Calculated properties

In the lab, K3PO4 (Pnma) shows a static permittivity of 7.75 (298 K, at 2 MHz).
Task: estimate the DFT (r2SCAN) result for K3PO4 in Pnma, #62.
Answer: εs 6.3

Q: What does DFT (r2SCAN) give for Sc2Mo3O12 in Pbcn, #60?
A: The εs is 8.9.

Task: estimate the DFT (r2SCAN) result for SrTiN2 in P4/nmm.
Answer: εs 25.1

Q: What does DFT (r2SCAN) give for ZnSnAsP in I212121?
A: The εs is 14.2.

Q: What does DFT (r2SCAN) give for TaO(PO4) in P4/n?
A: The εs is 11.5.

Task: estimate the DFT (r2SCAN) result for Na5Pr4Ge4O16F in I-4.
Answer: εs 12.9

Q: What does r²SCAN+U and HSE06 give for Mg2FeO4 in Cmmm, #65?
A: The εs is 8.9.

Q: What does r²SCAN and r²SCAN+rVV10 give for Ba5P4 in Cmce, #64?
A: The εs is 22.5.

Task: estimate the r²SCAN and r²SCAN+rVV10 result for In2ZrF6 in C2/m, #12 (remark: has imaginary modes).
Answer: εs 22.9

Task: estimate the DFT (r2SCAN) result for calcium ferrite-type CaAl2O4.
Answer: εs 11.2

Task: estimate the r²SCAN and r²SCAN+rVV10 result for Sr2CaTe3 in P-3m1, #164.
Answer: εs 10.5

When SrCO3 (strontianite, Pnma) is measured, the static permittivity is 8.85 (at 1 MHz).
Q: What does DFT (r2SCAN) give for SrCO3 in P2_1/m, #11?
A: The εs is 7.3.